Computed values

Within DFT-r2SCAN, schiavinatoite (NbBO4) is found to have a formation energy of -2.80 eV per atom.
Ca3NiMnO6 (R-3c) was studied in DFT-r2SCAN, where its formation energy equals -2.59 eV per atom.
KMg4BiSb2 (R-3m) was studied in r2SCAN+rVV10, where its formation energy equals -0.54 eV per atom.
InAlSe2 (P-6m2) was studied in DFT-r2SCAN, where its formation energy equals -0.74 eV per atom.
Within DFT-r2SCAN, MgP2N4 (I-4) is found to have a formation energy of -0.85 eV per atom.
Mn6ZnInC2 (Fm-3m) was studied in DFT-r2SCAN, where its formation energy equals -0.13 eV per atom.
K2AgBS3 (P-1) was studied in r2SCAN+rVV10, where its formation energy equals -0.91 eV per atom.
LaMgCu (P-62m) was studied in DFT-PBE, where its formation energy equals -0.19 eV per atom.
Within r2SCAN+rVV10, RbTl4Cl5 (P21) (no spin) is found to have a formation energy of -1.39 eV per atom.
Within DFT-PBE, TmPtTl (P-62m) is found to have a formation energy of -0.77 eV per atom.
Mn2OF2 (P-1) was studied in r2SCAN+U, where its formation energy equals -2.48 eV per atom.
Li8Sr2Ga9 (R-3m) was studied in DFT-r2SCAN, where its formation energy equals -0.34 eV per atom.
Within r2SCAN+rVV10, Ca(ClO4)2 (I-4m2) is found to have a formation energy of -0.73 eV per atom. Experiment gives Ca(ClO4)2 (Pbca) a formation enthalpy of -176.09 kcal/mol (298 K).
Ca2Os2O7 (Imm2) was studied in DFT-r2SCAN, where its formation energy equals -2.02 eV per atom.
Np2Co2In (P4/mbm) was studied in DFT-r2SCAN, where its formation energy equals -0.12 eV per atom.
Within r2SCAN+rVV10, CaICl (P-3m1) is found to have a formation energy of -2.29 eV per atom.
Within r2SCAN+U, CaLaFe2O6 (R-3) is found to have a formation energy of -2.54 eV per atom.
Within PBE+U, PbMnF4 (Fdd2) is found to have a formation energy of -2.81 eV per atom.
CoSeO3·H2O (P21) was studied in r2SCAN+U, where its formation energy equals -1.11 eV per atom.
Within r2SCANh, cubic double perovskite barium bismuth oxide is found to have a formation energy of -1.95 eV per atom.
MgAl2O4 (Imma) was studied in DFT-r2SCAN, where its formation energy equals -3.21 eV per atom. As measured, MgAl2O4 (Fd-3m) has a formation enthalpy of -2299.9 kJ/mol (298 K).
Be2AlNbN4 (I-4) was studied in DFT-r2SCAN, where its formation energy equals -1.18 eV per atom.
Within r2SCAN+U, Cs2VO3 (Cmcm) is found to have a formation energy of -2.21 eV per atom.
Within HSE06+D3, sodium bismuth disulfide (C2) is found to have a formation energy of -0.86 eV per atom.
SrBeGeO4 (Cc) was studied in DFT-r2SCAN, where its formation energy equals -2.64 eV per atom.
tungsten(VI) chloride (R-3) was studied in DFT-r2SCAN, where its formation energy equals -1.06 eV per atom. Measurements on it find a formation enthalpy of -593.7 kJ/mol (298.15 K).
Within DFT-r2SCAN, Mn5Ni2Zn2Ga (C2/m) is found to have a formation energy of -0.20 eV per atom.
Ba2InS3Cl (Cmc21) was studied in DFT-r2SCAN, where its formation energy equals -1.95 eV per atom.
Within DFT-r2SCAN, YNp2CN2 (P4/nmm) is found to have a formation energy of -1.23 eV per atom.
Within r2SCAN+U+rVV10, Rb3Fe2Br2Cl7 (C2/m) is found to have a formation energy of -1.54 eV per atom.
Within r2SCAN+rVV10, MgV3O6 (R3) is found to have a formation energy of -2.77 eV per atom.
Fr2Rb2Al5F19 (P4mm) was studied in DFT-r2SCAN, where its formation energy equals -3.62 eV per atom.